compound; symmetry; system; functional; result
SiSe2; Pa-3, no. 205; -; TASK; DOS within ~0.4 eV of EF 0.261 states/eV per atom
ordered ZrSe1.5Te0.5; P-6m2, no. 187; constrained to the Nb2Se3Te lattice; rVV10; DOS within ~0.4 eV of EF 0.588 states/eV per atom
V2Pd8NiRu; C2/m, no. 12; -; HSE06; DOS within ~0.4 eV of EF 0.694 states/eV per atom
TaMo2Cu6Al3; Cmmm, no. 65; -; HSE06; "DOS within ~0.4 eV of EF 0.283 states/eV per atom; excess enthalpy over a mechanical mixture of P4/mmm TaCu2Al and P4/mmm MoCu2Al -19.42 meV atom⁻¹"
Pd2InAl2; C2/m; -; r2SCAN+rVV10; DOS within ~0.4 eV of EF 0.252 states/eV per atom
La2YFe3Si6; C2/m; +1.12% shear strain between [100] and [010]; r2SCAN; "DOS within ~0.4 eV of EF 0.703 states/eV per atom; strain energy 0.429 meV atom⁻¹; shear stress 0.714 GPa"
TiTaMnRu; Cmm2; -; SOGGA; DOS within ~0.4 eV of EF 0.320 states/eV per atom
Hf4SnPbAs6; I-42m, no. 121; constrained to the Hf4PbGeAs6 lattice; LDA; DOS within ~0.4 eV of EF 0.366 states/eV per atom
MoRh2Pt; Cmmm, no. 65; -; HSE06; DOS within ~0.4 eV of EF 0.904 states/eV per atom
Ta5Ge; P2/m, no. 10; -; HSE06; DOS within ~0.4 eV of EF 0.562 states/eV per atom
ordered Hf0.75Zr0.25Ta0.5Nb0.5Ge; C2, no. 5; -; PBEsol; "DOS within ~0.4 eV of EF 0.490 states/eV per atom; maximum zone-centre phonon frequency ω_max of the modelled cell 282.4 cm^-1; excess enthalpy over a mechanical mixture of Immm Zr2TaNbGe2 and Immm Hf2TaNbGe2 0.289 meV atom⁻¹"
TaNb2N3; P31m, no. 157; -; PBEsol; DOS within ~0.4 eV of EF 0.332 states/eV per atom
ZrTaN; P4/nmm; -; r2SCAN; DOS within ~0.4 eV of EF 0.420 states/eV per atom
zincblende InBi; -; -; r2SCAN; "DOS within ~0.4 eV of EF 0.091 states/eV per atom; maximum zone-centre phonon frequency ω_max of the modelled cell 144.1 cm^-1"
CaY2Pt3; P4/mmm; -; optB88-vdW; DOS within ~0.4 eV of EF 0.472 states/eV per atom
HfV2InC; P4/mmm; -; LDA; DOS within ~0.4 eV of EF 0.902 states/eV per atom
FeRuCuAl3; I4/mmm, no. 139; -; r2SCAN; "DOS within ~0.4 eV of EF 0.587 states/eV per atom; maximum zone-centre phonon frequency ω_max of the modelled cell 390.1 cm^-1; excess enthalpy over a mechanical mixture of P4/mmm Fe2CuAl3 and P4/mmm Ru2CuAl3 16.09 meV atom⁻¹"
Ca2La4Pd3Pt3; I4/mmm, no. 139; -; HSE06; "DOS within ~0.4 eV of EF 0.463 states/eV per atom; excess enthalpy over a mechanical mixture of P4/mmm CaLa2Pd3 and P4/mmm CaLa2Pt3 -12.49 meV atom⁻¹"
Ba2FeO3; Immm, no. 71; -; PBEsol+SOC; "DOS within ~0.4 eV of EF 0.416 states/eV per atom; largest on-site spin moment 2.917 Bohr magnetons; maximum magnitude of the site-projected orbital moment 0.083 Bohr magnetons"
A15 Cr3Si; -; -; HSE06; "DOS within ~0.4 eV of EF 0.463 states/eV per atom; maximum zone-centre phonon frequency ω_max of the modelled cell 439.0 cm^-1"
HfWSi; Pnma, no. 62; -; PBEsol; "DOS within ~0.4 eV of EF 0.406 states/eV per atom; Voigt–Reuss–Hill shear modulus 115.3 GPa; isotropic Young's modulus in the Voigt–Reuss–Hill (VRH) scheme 293.1 GPa; Voigt-Reuss-Hill Poisson ratio ν_VRH 0.271; isotropic aggregate VP 5.248 km/s; shear sound speed (polycrystalline) 2.940 km/s"
HfZrTiTe6; R3; -; r2SCAN+D3(BJ); "DOS within ~0.4 eV of EF 0.385 states/eV per atom; maximum zone-centre phonon frequency ω_max of the modelled cell 227.2 cm^-1"
YLuSbTe; C2/m, no. 12; -; HSE06; "DOS within ~0.4 eV of EF 0.349 states/eV per atom; Voigt–Reuss–Hill shear modulus 37.30 GPa; isotropic Young's modulus in the Voigt–Reuss–Hill (VRH) scheme 93.89 GPa; maximum zone-centre phonon frequency ω_max of the modelled cell 181.2 cm^-1; excess enthalpy over a mechanical mixture of R-3m Y2SbTe and R-3m Lu2SbTe -1.060 meV atom⁻¹; Voigt-Reuss-Hill Poisson ratio ν_VRH 0.259"
Ti2Bi5S12; C2/m, no. 12; -; BEEF-vdW; DOS within ~0.4 eV of EF 0.464 states/eV per atom
MgZrZn; P4/nmm, no. 129; -; r2SCAN; DOS within ~0.4 eV of EF 0.544 states/eV per atom
CsCl-type RuAl; -; -; SCAN; DOS within ~0.4 eV of EF 0.736 states/eV per atom
AgCo2Al3; P4/mmm; -; PBEsol+SOC; DOS within ~0.4 eV of EF 0.475 states/eV per atom
Na2LiFe3O6; C2/m, no. 12; -; PBEsol; "DOS within ~0.4 eV of EF 0.602 states/eV per atom; spin polarization around the Fermi energy -79.26 %; largest on-site spin moment 2.614 Bohr magnetons"
Ga4Bi3Sb; P-43m, no. 215; -; PBEsol; "DOS within ~0.4 eV of EF 0.097 states/eV per atom; Voigt–Reuss–Hill shear modulus 22.86 GPa; isotropic Young's modulus in the Voigt–Reuss–Hill (VRH) scheme 58.49 GPa; maximum zone-centre phonon frequency ω_max of the modelled cell 195.2 cm^-1; excess enthalpy over a mechanical mixture of F-43m GaSb and F-43m GaBi 5.239 meV atom⁻¹; Voigt-Reuss-Hill Poisson ratio ν_VRH 0.279"
Nb4Au; I4/m, no. 87; -; r2SCAN; "DOS within ~0.4 eV of EF 0.931 states/eV per atom; maximum zone-centre phonon frequency ω_max of the modelled cell 226.8 cm^-1"
Ta6Cd3Ag; Amm2, no. 38; -; r2SCAN+SOC; DOS within ~0.4 eV of EF 0.524 states/eV per atom
CdSbAs; R3m; -; r2SCAN; "DOS within ~0.4 eV of EF 0.379 states/eV per atom; maximum zone-centre phonon frequency ω_max of the modelled cell 167.2 cm^-1"